DFT results

* Al₂ZnW (space group I-4m2, No. 119), +2% biaxial strain in (001), no Poisson relaxation: PET-OMat-S (machine-learned potential) (remark: without LO-TO splitting) top zone-centre optical mode 311 cm⁻¹
* Ag₂PdZr (space group I4/mmm, No. 139): HSE06 (remark: without LO-TO splitting) top zone-centre optical mode 191 cm⁻¹
* ScYRb₂S₄ (space group P2/m, No. 10): r²SCAN+D3(BJ)-ATM (remark: without LO-TO splitting) top zone-centre optical mode 302 cm⁻¹
* AlPt (space group Pmmn, No. 59): EAM (force field) (remark: doubtful: it relaxed to a cell whose proportions differ from the given one's by over 8%; without LO-TO splitting) top zone-centre optical mode 299 cm⁻¹
* Zn₄BeSe₃Te₂ (space group Imm2, No. 44), [010] axis strained by -1.5%, remaining dimensions unchanged: r2SCAN (remark: without LO-TO splitting) top zone-centre optical mode 490 cm⁻¹
* Pt3TeSSe4 (space group P3m1), -1% biaxial strain in the (0001) plane: r²SCAN+D3(BJ) (remark: without LO-TO splitting) top zone-centre optical mode 301 cm⁻¹
* InNaRb₂F₆ (space group I4/m, No. 87), biaxially strained by +1.2% in the (110) plane: PBEsol (remark: without LO-TO splitting) top zone-centre optical mode 490 cm⁻¹
* In₄N₃P (space group Cm, No. 8): r2SCAN (remark: without LO-TO splitting) top zone-centre optical mode 519 cm⁻¹
* L12 Pt3Sn (space group Pm-3m), +2% biaxial strain in the (001) plane: rev-vdW-DF2 (remark: without LO-TO splitting) top zone-centre optical mode 167 cm⁻¹
* GaNaAs (space group C2/m, No. 12): rVV10 (remark: without LO-TO splitting) top zone-centre optical mode 243 cm⁻¹
* InAcS₂ (space group P2₁/m, No. 11): PBEsol (remark: without LO-TO splitting) top zone-centre optical mode 267 cm⁻¹
* CoFeVSi (space group F-43m, No. 216): PBEsol (remark: without LO-TO splitting) top zone-centre optical mode 345 cm⁻¹